First-principles data

formula  system  method  remark  result
bare (110) face of tungsten  reaction HfCp(NMe2)3 → C11H22HfN3* + H* (by C-H scission; HfCp(NMe2)3 = (cyclopentadienyl)tris(dimethylamido)hafnium) at a full inhibitor layer of hexanethiol (bound by HexSH → C6H13S* + ½ H2; 6.1 per nm²), less one molecule per cell,, 1.48 nm² surface unit cell, gas-phase pressure of 10 Pa  transition-state theory on r²SCAN+rVV10  not checked against measurements; from a constrained structure, not a true saddle; the final products' energy is unknown; the inhibitors move aside, over an unknown barrier; the reference layer relaxed to a lower form; with estimated vibrations  log10(net TOF / s⁻¹) at 150 °C, without competing reactions -63.8; log10(net TOF / s⁻¹) at 250 °C, without competing reactions -53.0; log10(net TOF / s⁻¹) at 350 °C, without competing reactions -45.6
bare (111) face of copper  reaction [C5H7O2]* + Ta(NMe2)5 → NMe2* + [C5H7O2]Ta(NMe2)4* (Ta(NMe2)5 = pentakis(dimethylamido)tantalum) at a full inhibitor layer of acetylacetone (enol) (bound by Hacac → C5H7O2* + ½ H2; 2.7 per nm²), 1.48 nm² surface unit cell, gas-phase pressure of 10 Pa  transition-state theory on r²SCAN+rVV10  not checked against measurements; a product has no bond to the surface, and might desorb; from a constrained structure, not a true saddle; with estimated vibrations  log10(net TOF / s⁻¹) at 150 °C, without competing reactions -11.9; log10(net TOF / s⁻¹) at 250 °C, without competing reactions -9.9; log10(net TOF / s⁻¹) at 350 °C, without competing reactions -8.6
bare (0001) face of ruthenium  reaction CoCp(CO)2 → C7H4CoO2* + H* (by C-H scission; CoCp(CO)2 = dicarbonyl(cyclopentadienyl)cobalt) at a full inhibitor layer of (dimethylamino)trimethylsilane (bound by SiMe3(NMe2) → SiC5H14N* + ½ H2; 1.9 per nm²), 1.57 nm² surface unit cell, gas-phase pressure of 10 Pa  transition-state theory on optB88-vdW//r²SCAN+rVV10  not checked against measurements; from a constrained structure, not a true saddle; the inhibitors move aside, over an unknown barrier; the rate leaves out the wait in a deeper state, so may be far too fast; the top may be a constrained point on the way into the layer; with estimated vibrations  log10(net TOF / s⁻¹) at 150 °C, without competing reactions -7.3; log10(net TOF / s⁻¹) at 250 °C, without competing reactions -6.1; log10(net TOF / s⁻¹) at 350 °C, without competing reactions -5.3
amorphous SiO2 with 4.1 OH/nm²  reaction C2H5O* + H2 → EtOH + H* at a full inhibitor layer of ethanol (bound by EtOH + OH* → C2H5O* + H2O; 3.4 per nm²), 1.45 nm² surface unit cell, gas-phase pressure of 10 Pa  transition-state theory on rev-vdW-DF2//r²SCAN+rVV10  r2SCAN+rVV10 missed its lab check on layers' densities and losses; one patch of a glass that a learned potential made; the saddle covers only part of the step; the slab has a lower form  log10(net TOF / s⁻¹) at 150 °C, without competing reactions -22.8; log10(net TOF / s⁻¹) at 250 °C, without competing reactions -17.9; log10(net TOF / s⁻¹) at 350 °C, without competing reactions -14.6; log10(net TOF / s⁻¹) at 450 °C, without competing reactions -12.2
amorphous TiO2 with 4.1 OH per nm²  reaction O-H* + Ru(tmm)(CO)3 → O-Ru(CO)3(tmm·H)* (Ru(tmm)(CO)3 = tricarbonyl(trimethylenemethane)ruthenium) at a full inhibitor layer of ethanol (bound by EtOH + OH* → C2H5O* + H2O; 4.1 per nm²), less one molecule per cell,, 1.46 nm² cell, gas at 10 Pa  transition-state theory on HSE06-D3(BJ)//r²SCAN+rVV10  not checked against measurements; one patch of a glass that a learned potential made; the product can fall back, so it assumes a further step that takes 1 s; with estimated vibrations  log10(net TOF / s⁻¹) at 150 °C, without competing reactions -11.1; log10(net TOF / s⁻¹) at 250 °C, without competing reactions -11.1; log10(net TOF / s⁻¹) at 350 °C, without competing reactions -11.6
Si(100)-(2×1), with one H on each dimer atom, carrying the product of MoO2Br2 → MoOBr2(H)* + O* (with what it took from the surface in brackets)  reaction MoHOBr2* + H2 → MoH2OBr* + HBr, 1.18 nm² surface unit cell, gas-phase pressure of 10 Pa  transition-state theory on HSE06-D3(BJ)//r²SCAN+rVV10  not checked against measurements  log10(net TOF / s⁻¹) at 150 °C, without competing reactions -5.9; log10(net TOF / s⁻¹) at 250 °C, without competing reactions -4.3; log10(net TOF / s⁻¹) at 350 °C, without competing reactions -3.2; log10(net TOF / s⁻¹) at 450 °C, without competing reactions -2.4
amorphous HfO2 with 6.7 OH/nm²  reaction [C6H13S]* + Hf(NMe2)4 → NMe2* + [C6H13S]Hf(NMe2)3 (Hf(NMe2)4 = tetrakis(dimethylamido)hafnium) at a full inhibitor layer of hexanethiol (bound by HexSH + OH* → C6H13S* + H2O; 4.2 per nm²), 1.19 nm² surface unit cell, gas-phase pressure of 10 Pa  transition-state theory on optB88-vdW//r²SCAN+rVV10  not checked against measurements; from a constrained structure, not a true saddle; in the adsorbed product the ligand only bridges to the surface; one patch of a glass that a learned potential made; the constraint may raise the top; the products lie above the transition state; the separated products may be too high; with estimated vibrations  log10(net TOF / s⁻¹) at 150 °C, without competing reactions -21.9; log10(net TOF / s⁻¹) at 250 °C, without competing reactions -19.2; log10(net TOF / s⁻¹) at 350 °C, without competing reactions -17.4
amorphous Si3N4 with 4.3 NH2 and 4.3 NH per nm²  reaction N-H* + HfCl4 → N-HfCl3* + HCl at a full inhibitor layer of trichloro(propyl)silane (bound by Si(nPr)Cl3 + H* → SiC3H7Cl2* + HCl; 2.6 per nm²), 1.16 nm² cell, gas at 10 Pa  transition-state theory on HSE06-D3(BJ)//r²SCAN+rVV10  not checked against measurements; an unconfirmed saddle; its edge-sharing tetrahedra may be unusually reactive; one patch of a glass that a learned potential made; the slab has a lower form; with estimated vibrations  log10(net TOF / s⁻¹) at 150 °C, without competing reactions -15.7; log10(net TOF / s⁻¹) at 250 °C, without competing reactions -13.0; log10(net TOF / s⁻¹) at 350 °C, without competing reactions -11.2
Ru(0001) surface covered by disordered RuO2 with 3.8 OH/nm² (Ru native-oxide model)  reaction OH* + Hacac → acac* + H2O (Hacac = acetylacetone (enol)), 1.57 nm² surface unit cell, gas-phase pressure of 10 Pa  transition-state theory on r²SCAN+rVV10  this method missed its lab check on sticking probabilities; an unconfirmed saddle; one patch of a glass that a learned potential made; with estimated vibrations  log10(net TOF / s⁻¹) at 150 °C, without competing reactions 3.7; log10(net TOF / s⁻¹) at 250 °C, without competing reactions 3.6; log10(net TOF / s⁻¹) at 350 °C, without competing reactions 2.8; log10(net TOF / s⁻¹) at 450 °C, without competing reactions 2.2
amorphous Al2O3 with 7.2 OH/nm²  reaction O-H* + WOCl4 → O-WOCl3* + HCl, 1.11 nm² surface unit cell, gas-phase pressure of 10 Pa  transition-state theory on r²SCAN+rVV10  this method missed its lab check on sticking probabilities; a higher saddle may lie on the way; includes a surface proton's move; one patch of a glass that a learned potential made; other bonds change too; the slab has a lower form  log10(net TOF / s⁻¹) at 150 °C, without competing reactions 4.1; log10(net TOF / s⁻¹) at 250 °C, without competing reactions 4.1; log10(net TOF / s⁻¹) at 350 °C, without competing reactions 4.1; log10(net TOF / s⁻¹) at 450 °C, without competing reactions 4.0
hydroxylated m-ZrO2(-111) with 4.5 bridging OH/nm²  reaction MoCl5 → MoCl4* + Cl* at a full inhibitor layer of aniline (bound by aniline + OH* → C6H6N* + H2O; 2.3 per nm²), less one molecule per cell,, 1.33 nm² surface unit cell, gas-phase pressure of 10 Pa  transition-state theory on optB88-vdW//r²SCAN+rVV10  not checked against measurements; the product can fall back, so it assumes a further step that takes 1 s; with estimated vibrations  log10(net TOF / s⁻¹) at 250 °C, without competing reactions 0.8; log10(net TOF / s⁻¹) at 400 °C, without competing reactions 0.7; log10(net TOF / s⁻¹) at 550 °C, without competing reactions 0.3
clean TiN(100) surface  reaction BuCN → C5H8N* + H* (by C-H scission, on the surface's metal atoms; BuCN = pentanenitrile), 1.16 nm² surface unit cell, gas-phase pressure of 10 Pa  transition-state theory on optB88-vdW//r²SCAN+rVV10  r2SCAN+rVV10 missed its lab check on sticking probabilities; assumes that the H is carried off  log10(net TOF / s⁻¹) at 150 °C, without competing reactions -4.1; log10(net TOF / s⁻¹) at 250 °C, without competing reactions -3.5; log10(net TOF / s⁻¹) at 350 °C, without competing reactions -3.0; log10(net TOF / s⁻¹) at 450 °C, without competing reactions -2.7
amorphous Si2N2O with 1.7 NH2, 3.4 OH and 3.4 NH per nm²  reaction N-H* + SnCl4 → N-SnCl3* + HCl, 1.18 nm² cell, gas at 10 Pa  transition-state theory on ωB97M-V//r²SCAN+rVV10  r2SCAN+rVV10 missed its lab check on sticking probabilities; a higher saddle may lie on the way; an upper limit; its edge-sharing tetrahedra may be unusually reactive; one patch of a glass that a learned potential made; the slab has a lower form  log10(net TOF / s⁻¹) at 150 °C, without competing reactions 2.3; log10(net TOF / s⁻¹) at 250 °C, without competing reactions 1.9; log10(net TOF / s⁻¹) at 350 °C, without competing reactions 1.4; log10(net TOF / s⁻¹) at 450 °C, without competing reactions 1.1
Si0.5Ge0.5(100), with OH on each dimer's Si and H on its Ge, on alternate sides of the row  reaction Ge-H* + BuSH → Ge-SBu* + H2 (BuSH = butanethiol), 1.22 nm² surface unit cell, gas-phase pressure of 10 Pa  transition-state theory on r²SCAN+rVV10  this method missed its lab check on sticking probabilities; one random arrangement of the alloy; with estimated vibrations  log10(net TOF / s⁻¹) at 150 °C, without competing reactions -13.2; log10(net TOF / s⁻¹) at 250 °C, without competing reactions -10.8; log10(net TOF / s⁻¹) at 350 °C, without competing reactions -9.2; log10(net TOF / s⁻¹) at 450 °C, without competing reactions -8.1
Cu2O(100) with 5.6 bridging OH per nm² (a model of copper's native oxide)  reaction O-H* + Ru(tmm)(CO)3 → O-Ru(CO)3(tmm·H)* (Ru(tmm)(CO)3 = tricarbonyl(trimethylenemethane)ruthenium), 1.43 nm² cell, gas at 10 Pa  transition-state theory on optB88-vdW//r²SCAN+rVV10  r2SCAN+rVV10 missed its lab check on sticking probabilities; the product can fall back, so it assumes a further step that takes 1 s; with estimated vibrations  log10(net TOF / s⁻¹) at 150 °C, without competing reactions -8.8; log10(net TOF / s⁻¹) at 250 °C, without competing reactions -9.8; log10(net TOF / s⁻¹) at 350 °C, without competing reactions -10.4; log10(net TOF / s⁻¹) at 450 °C, without competing reactions -10.9
bare (110) face of molybdenum  reaction MoCl5 → MoCl4* + Cl* at a full inhibitor layer of aniline (bound by aniline → C6H6N* + ½ H2; 2.6 per nm²), 1.54 nm² surface unit cell, gas-phase pressure of 10 Pa  transition-state theory on optB88-vdW//r²SCAN+rVV10  not checked against measurements; each molecule is taken to wait as the bound ion; from a constrained structure, not a true saddle; the adsorbed precursor is ionized, so this holds only at about one per cell; the inhibitors move aside, over an unknown barrier; the top may be a constrained point on the way into the layer; with estimated vibrations  log10(net TOF / s⁻¹) at 250 °C, without competing reactions -7.4; log10(net TOF / s⁻¹) at 400 °C, without competing reactions -3.2; log10(net TOF / s⁻¹) at 550 °C, without competing reactions -3.2
H-terminated Ge(100)-(2×1), one H per surface dimer atom  reaction Ge-H* + Ge2H6 → Ge-GeH2(GeH3)* + H2, 1.28 nm² surface unit cell, gas-phase pressure of 10 Pa  transition-state theory on HSE06-D3(BJ)//r²SCAN+rVV10  r2SCAN+rVV10 missed its lab check on sticking probabilities; a lower path may exist  log10(net TOF / s⁻¹) at 150 °C, without competing reactions -14.2; log10(net TOF / s⁻¹) at 250 °C, without competing reactions -11.4; log10(net TOF / s⁻¹) at 350 °C, without competing reactions -9.5; log10(net TOF / s⁻¹) at 450 °C, without competing reactions -8.1